Simulation summary

r2SCAN run on K2LiInF6 in Fm-3m finished: density = 3.781 g/cm³, mean distance to the nearest neighbour = 2.204 Å, lattice constant a = 8.200 Å, mean distance from the In site to its 6 nearest neighbours = 2.076 Å
HISS run on Hf2VS3Se3 in P3m1, #156 finished: largest spin moment on one atom = 1.253 μB
r2SCAN run on Ba4MgZn3Al2 in Cm, #8 finished: density = 4.374 g/cm³, mean distance to the nearest neighbour = 2.965 Å, lattice constant a = 7.816 Å, lattice constant b = 10.73 Å, lattice constant c = 7.798 Å, β of the conventional cell = 107.0 °
PBEsol run on SrCu2Ge in R-3m, #166 finished: volume = 19.8 Å³ per atom
r2SCAN+D3(BJ) run on H3SBr in R3m, +3% uniaxial strain along [1-100], other dimensions held (remark: doubtful: it relaxed to a cell whose proportions differ from the given one's by over 8%; without LO-TO splitting) finished: highest zone-center phonon = 2177 cm⁻¹
PBEsol run on Cs6OSe2 in P-3m1, #164, in the Cs6OPo2 lattice finished: theoretical smallest direct gap = 1.619 eV
r2SCAN+D3(BJ) run on 1T-TaSe2, ε_[11-20] = +1.6%, uniaxial finished: lowest optical phonon at the zone centre (negative if imaginary) = 151.4 cm⁻¹
rSCAN run on FePd3 in R-3m, #166 finished: magnetic moment = 1.11 μB per atom; vs experiment: FePd3 (Cu3Au type, Pm-3m): saturation moment per atom 1.1 μB (atomically ordered, low temperature)